Calculated properties

| Compound | Space group | Case | Method | Remark | Result |
|---|---|---|---|---|---|
| BeAsP | Pna2₁ | - | PBEsol | - | reciprocal of the direction-averaged inverse hole effective mass 0.556 m_e |
| C₉H₃Cl₂NO₂S | C2/c | - | HSE06+D3(BJ) | doubtful | reciprocal of the direction-averaged inverse hole effective mass 6.768 m_e |
| Ca2Al2Te5 | P-3m1 | - | rev-vdW-DF2 | - | reciprocal of the direction-averaged inverse hole effective mass 0.431 m_e |
| MoWS₃Se | - | ultrathin sheet, -2% uniaxial strain in its plane, at right angles to a shortest lattice vector | mTASK | - | reciprocal of the direction-averaged inverse hole effective mass 0.451 m_e |
| lanthanum zirconate | Fd-3m | +2.4% biaxial strain in the (111) plane, other dimensions held | r²SCAN+SOC | doubtful | reciprocal of the direction-averaged inverse hole effective mass 0.843 m_e |
| ZnBa₃As₂O | P4/mmm | at 2 GPa | r2SCAN | - | reciprocal of the direction-averaged inverse hole effective mass 0.314 m_e; median photon energy of the optical transitions 4.313 eV |
| Nb₂Ta₂SrO₁₁ | Cm | - | PBEsol | doubtful | reciprocal of the direction-averaged inverse hole effective mass 3.583 m_e |
| Al₃In₄P₄As₃ | R3m | at 1 GPa | PBEsol | - | reciprocal of the direction-averaged inverse hole effective mass 0.221 m_e |
| C₁₈H₁₀Cl₂O₂Se₂ | P2₁/c | - | r²SCAN+D4 | - | reciprocal of the direction-averaged inverse hole effective mass 1.983 m_e |
| AgCuY₂O₄ | P-6m2 | - | EV93 | doubtful | reciprocal of the direction-averaged inverse hole effective mass 4.285 m_e |
| α-SrUO₄ | - | - | optB88-vdW | - | reciprocal of the direction-averaged inverse hole effective mass 1.483 m_e |
| C₂₀H₈S₂ | P2₁/c | - | SCC-DFTB+LJ (tight binding) | doubtful | reciprocal of the direction-averaged inverse hole effective mass 8.146 m_e |
| β-acetonitrile (MeCN) | - | at 1 GPa | MN15-L | doubtful | reciprocal of the direction-averaged inverse hole effective mass 1.624 m_e |
| silver cyanide | R3m | - | vdW-DF-C09 | - | reciprocal of the direction-averaged inverse hole effective mass 1.277 m_e; G_VRH 16.13 GPa; E_Hill 43.54 GPa; C11 30.43 GPa; C12 14.80 GPa |
| carbon dioxide | Pa-3 | +1.5% uniaxial strain along [110] | HLE17 | doubtful | reciprocal of the direction-averaged inverse hole effective mass 6.936 m_e |
| TiSHCl | R3m | - | r²SCAN+D3(BJ) | - | reciprocal of the direction-averaged inverse hole effective mass 1.085 m_e |